DFT results

Calculations on the (100) BaRuIrGe2 surface (space group I-4m2) (t_film = 8.5 Å) with r²SCAN+SOC yield an electron affinity χ of 3.8 eV.